First-principles data

PET-OMat-S (machine-learned potential) gives CsVCl3 (P63/mmc) (+0.5% biaxial strain in the (0001) plane) an elastic strain energy of 0.123 meV/atom and a direction-averaged in-plane stress σ_ip (positive for tension) of 0.134 GPa.
HSE06+D3 gives carbon disulphide (Cmce) (under 2 GPa pressure) a calculated E_gap of 3.61 eV.
DFT (r2SCAN) gives Fe7Ni (Pmmm) ((001) plane strained biaxially by -1.5%) an average DOS within approximately ±0.2 eV of the Fermi level of 0.526 states/eV per atom, a spin polarisation in the vicinity of the Fermi level of -50.27 %, a largest on-site spin moment of 3.002 μ_B, an elastic strain energy of 5.555 meV/atom and a direction-averaged in-plane stress σ_ip (positive for tension) of -5.412 GPa.
vdW-DF-C09 gives TaFeIrNi (Pmmm) an average DOS within approximately ±0.2 eV of the Fermi level of 0.591 states/eV per atom, an average Fermi velocity of 3.416 10⁵ m/s, a spin polarisation in the vicinity of the Fermi level of -47.95 % and a largest on-site spin moment of 1.693 μ_B.
DFT-PBEsol predicts that Pb4SnS2Se3 (R-3m) (-1% biaxial strain in the (0001) plane) has an elastic strain energy of 1.370 meV/atom and a direction-averaged in-plane stress σ_ip (positive for tension) of -0.794 GPa.
hybrid DFT (HSE06) gives YLuC3N6 (R3) a calculated minimum direct band gap of 4.965 eV and a median energy of optical excitations of 8.596 eV.
DFT-PBEsol gives HfMo2Sn (P21/m) an average DOS within approximately ±0.2 eV of the Fermi level of 0.687 states/eV per atom.
SOGGA gives CsCoS2 (Immm) ((100) plane strained biaxially by -0.75%) an average DOS within approximately ±0.2 eV of the Fermi level of 0.842 states/eV per atom, a spin polarisation in the vicinity of the Fermi level of -30.23 % and a largest on-site spin moment of 0.684 μ_B.